MnInF3 (space group C2/m, no. 12)
functional: DFT-HSE06
remark: not the ground state
magnetic moment per atom: 1.00 μB/atom

Ni8PtCo4 (space group C2/m, no. 12)
functional: HSE12s
remark: doubtful: the cells may be in different spin or electronic states, so their differences needn't come from the stated change
magnetic moment per atom: 1.26 μB/atom

Bi2UY (space group P4/mmm, no. 123)
functional: DFT-r2SCAN
magnetic moment per atom: 0.73 μB/atom

NiRh5Ir4 (space group P4/mmm, no. 123)
functional: DFT-PBEsol
magnetic moment per atom: 0.00 μB/atom

FeNi3 (space group P4/nmm, no. 129), (100) surface plane, 7.3-Å-thick slab
functional: SOGGA
magnetic moment per atom: 1.17 μB/atom

FeRh4AuGa2 (space group P4/mmm)
functional: DFT-PBEsol
magnetic moment per atom: 0.52 μB/atom

NiI3 (space group R-3)
functional: r2SCAN+rVV10
magnetic moment per atom: 0.25 μB/atom

GdSr2O4 (space group Pbam, no. 55), (100) surface plane, 9.2-Å-thick slab
functional: DFT-PBEsol
magnetic moment per atom: 0.86 μB/atom